{"compound": "Si(001)-2×1 surface without adsorbates", "system": "band of the bend of SiH bonded to C and two Si (mixed with the C-Si stretch of SiH3 bonded to C; skeletal bend at C bonded to four Si; the higher in wavenumber of 2 such; one mode per cell) at the reacting site after the step SiH4(g) → SiH3* + H* (at the two atoms of one dimer (bare Si and bare C)), 2.4 nm² per periodic cell", "method": "r²SCAN+rVV10", "remark": "not checked against measurements; this method's intensities are noisy on Si and Ge, and weak ones by twofold or more; the structure has an imaginary mode, so may not be a minimum; the product may have lower forms", "IR intensity per cell with the field normal to the surface [km/mol]": 25}
{"compound": "amorphous SiO2 surface model (OH coverage = 4.1 nm⁻²)", "system": "band of the O-H stretch of OH bonded to Si (2 modes per cell) at the reacting site before the step O-H* + SiCl4 → O-SiCl3* + HCl, 1.5 nm² per periodic cell", "method": "rev-vdW-DF2", "remark": "not checked against measurements; one small patch, and a learned potential made the glass", "IR intensity per cell with the field normal to the surface [km/mol]": 61}